{"compound": "β-Ga2O3", "system": "Sb(Ga), Ga site with 6 O ligands, mean bond length 2.00 Å, net spin moment 0 μB when the charge is +2 and 1 μB when it is +1", "method": "DD-r²SCAN + one-dimensional multiphonon theory with HSE06 coupling", "remark": "one charge is never the lowest (negative U); from an extrapolated curve; near or past the s-wave limit, so it only shows fast capture; such values missed their lab check badly, and real capture can be far faster", "direct multiphonon electron capture cross-section at 300 K, charge state +2 [cm²]": 8.3e-12}
{"compound": "wurtzite GaN", "space_group": "No. 186", "system": "nearest-neighbor Ge(Ga)–V(Ga) pair, M_tot = 2 μ_B at q = 0, M_tot = 1 μ_B at q = -1", "method": "DD-r²SCAN + one-dimensional multiphonon theory with HSE06 coupling", "remark": "the carrier changes its orbital on the way; from an extrapolated curve; such values missed their lab check badly, and real capture can be far faster", "direct multiphonon electron capture cross-section at 300 K, charge state 0 [cm²]": 9.8e-23}
{"compound": "c-In2O3", "system": "Ir(In), In site with 6 O ligands, mean bond length 2.18 Å, net spin moment 2 μB when the charge is +2 and 1 μB when it is +1", "method": "DD-r²SCAN + one-dimensional multiphonon theory with HSE06 coupling", "remark": "from an extrapolated curve; other routes probably dominate; such values missed their lab check badly, and real capture can be far faster", "direct multiphonon electron capture cross-section at 300 K, charge state +2 [cm²]": 1.2e-17}
{"compound": "4H-SiC", "space_group": "No. 186", "system": "nearest-neighbor Ge(Si)–V(Si) pair, hh configuration (hexagonal Si site + hexagonal Si site), total magnetic moment 3 μB for q = -1 and 2 μB for q = -2, metastable configuration for q = -2", "method": "DD-r²SCAN + one-dimensional multiphonon theory with HSE06 coupling", "remark": "the spin is unsure; the pair isn't bound at some charges; from an extrapolated curve; such values missed their lab check badly, and real capture can be far faster", "direct multiphonon electron capture cross-section at 300 K, charge state -1 [cm²]": 1.1e-18}
{"compound": "theta-Al2O3", "system": "Si(Al), Al site with 4 O ligands, mean bond length 1.77 Å, net spin moment 0 μB when the charge is +1 and 1 μB when it is 0", "method": "DD-r²SCAN + one-dimensional multiphonon theory with HSE06 coupling", "remark": "one charge is never the lowest (negative U); from an extrapolated curve; other routes probably dominate; such values missed their lab check badly, and real capture can be far faster", "direct multiphonon electron capture cross-section at 300 K, charge state +1 [cm²]": 4.1e-15}
{"compound": "α-quartz SiO2", "system": "nearest-neighbor C(O)–P(Si) pair, M_tot = 2 μ_B at q = +1, M_tot = 1 μ_B at q = 0", "method": "r²SCAN + one-dimensional multiphonon theory with HSE06 coupling", "remark": "such values missed their lab check badly, and real capture can be far faster", "σp (direct multiphonon, 300 K, q = 0) [cm²]": 2e-17}
{"compound": "wurtzite AlN", "space_group": "P63mc", "system": "Mg on Al's site next to interstitial H, net spin 1 μB at charge -1 and 0 μB at charge -2", "method": "HISS + one-dimensional multiphonon theory with HSE06 coupling", "remark": "one charge is never the lowest (negative U); the pair isn't bound at some charges; such values missed their lab check badly, and real capture can be far faster", "direct multiphonon electron capture cross-section at 300 K, charge state -1 [cm²]": 7.6e-20}
{"compound": "HfZrO4", "space_group": "Pc", "system": "Y on Zr's site next to a vacancy of O, on the O site with 1 Hf + 2 Zr neighbours at a mean 2.11 Å, net spin 0 μB at charge +1 and 1 μB at charge 0", "method": "HSE06 + one-dimensional multiphonon theory", "remark": "from an extrapolated curve; other routes probably dominate; such values missed their lab check badly, and real capture can be far faster", "direct multiphonon electron capture cross-section at 300 K, charge state +1 [cm²]": 6.9e-15, "direct multiphonon electron capture cross-section at 150 K, charge state +1 [cm²]": 8.1e-15, "direct multiphonon electron capture cross-section at 450 K, charge state +1 [cm²]": 6.6e-15, "electron capture coefficient Cn at 300 K by direct multiphonon capture, initial charge state +1 [cm³/s]": 6e-08, "activation energy of the electron capture cross-section near 300 K, charge state +1 [eV]": 0.00}